First-principles data

r2SCAN+rVV10 run on Mg4NiO5 [C2/m] finished: max. atomic spin moment ms = 1.665 μB
DFT (PBEsol) run on CaPd2InGa [P4/nmm] finished: mean density of states in a window of roughly ±0.2 eV centred on EF = 0.501 states/eV per atom
r2SCAN meta-GGA run on Y5SbSe4 [C2/m], Cl_Se (site 2 of 2), substituted fraction x = 1/20 (remark: doubtful) finished: energy of substitution = 1.4 eV
rev-vdW-DF2 run on Pd2SnSe3 [P-3] finished: mean density of states in a window of roughly ±0.4 eV centred on EF = 0.506 states/eV per atom
r2SCAN meta-GGA run on InGaPAs [P222_1], Se_As, substituted fraction x = 1/8 finished: energy of substitution = 0.4 eV
HSE06 hybrid DFT run on Cs2TlTiBr6 [I4/mmm], I substituting for Br, 1 in 18 finished: theoretical energy separation between the highest filled and lowest empty states = 2.445 eV, total magnetic moment per cell = 3 μB, max. atomic spin moment ms = 0.901 μB
DFT-LDA run on Zr2Sn2S3Se5 [P3m1], neutral Sn-on-Se antisite (site 5 of 5), 36-atom cell, from the pure elements (remark: doubtful: it includes the strain energy of another functional's geometry) finished: formation enthalpy = 3.0 eV
DFT (PBEsol) run on Pt2Ag [P2_1/m] finished: theoretical VBM–CBM gap = 0.0 eV
DFT (PBEsol) run on NbW3Mo8 [Cmmm], vanadium-for-Mo substitution (next to 6 Mo and 2 Nb), doped with 4.17% vanadium (remark: doubtful) finished: mean density of states in a window of roughly ±0.4 eV centred on EF = 0.519 states/eV per atom
PET-OMat-S (machine-learned potential) run on ZnAl3 [P4/mmm], (1 1 0) surface, 10.0 Å thick film finished: E_surf = 0.9 J/m2
DFT (PBEsol) run on HfGeSi2O8 [Immm], V_O⁰ (next to 2 Si), 36 atoms per supercell (remark: doubtful) finished: theoretical widest gap in the density of states around EF = 0.758 eV
r2SCAN meta-GGA run on copper(III) fluoride (CuF3) [P6_322], Zn_Cu, substituted fraction x = 1/6 finished: total magnetic moment per cell = 1 μB, max. atomic spin moment ms = 1.129 μB
HISS run on GaAlBAs3 [Imm2], (1 0 0) surface, 9.4 Å thick film finished: theoretical direct gap Eg,dir = 1.522 eV
r2SCAN meta-GGA run on MoRh3Zn2 [P4/mmm], (1 0 1) surface, 10.9 Å thick film finished: mean nearest-neighbour distance = 2.560 Å, vertical distance between the film's topmost and bottommost nuclei = 10.16 Å, minimum nearest-neighbour distance = 2.530 Å
r2SCAN meta-GGA run on BaSrIn [F-43m], (110) surface, 8.6 Å film finished: E_surf = 0.5 J/m2
SG4 run on Ta6W5Al [Immm] finished: mean density of states in a window of roughly ±0.4 eV centred on EF = 0.692 states/eV per atom